Simulation summary

When SrMnNiSi2 (C2) (on the lattice of SrMnNiGe2) is calculated with r²SCAN, the density of states N(E) averaged over approximately EF ± 0.4 eV is 0.606 states/eV per atom, the spin polarisation of the electronic states near the Fermi level is -2.67 % and the maximum spin magnetic moment on a single atom is 2.949 μ_B.

When B12Sc (Fm-3m, no. 225) (at 3 GPa) is calculated with BEEF-vdW, the density of states N(E) averaged over approximately EF ± 0.4 eV is 0.081 states/eV per atom.

When Cu7Ni2Sn3 (Imm2, no. 44) is calculated with r2SCAN+rVV10, the density of states N(E) averaged over approximately EF ± 0.4 eV is 0.341 states/eV per atom.

When Nb2SnReSe8 (Cm) (+2.25% uniaxial strain along [010], other dimensions held) is calculated with rev-vdW-DF2 (remark: doubtful: the average over energy may be far from the value at the Fermi level itself, and can even change the other way), the density of states N(E) averaged over approximately EF ± 0.4 eV is 0.448 states/eV per atom.

We ran LDA (VWN) on MnSe4Ta2 (C2/m, no. 12) (spins parallel) and found that its density of states N(E) averaged over approximately EF ± 0.4 eV is 0.528 states/eV per atom, its spin polarisation of the electronic states near the Fermi level is -0.47 % and its maximum spin magnetic moment on a single atom is 3.809 μ_B.

We ran GGA-PBEsol on IrMo (Pmma, no. 51) (on the lattice of NbIr) and found that its density of states N(E) averaged over approximately EF ± 0.4 eV is 0.722 states/eV per atom.

When HfMo3Se2Te6 (P3m1) is calculated with HSE12, the density of states N(E) averaged over approximately EF ± 0.4 eV is 0.089 states/eV per atom.

We ran GGA-PBEsol on AgBaCoNaO8V2 (P3m1, no. 156) and found that its density of states N(E) averaged over approximately EF ± 0.4 eV is 0.270 states/eV per atom, its spin polarisation of the electronic states near the Fermi level is -97.03 % and its maximum spin magnetic moment on a single atom is 2.498 μ_B.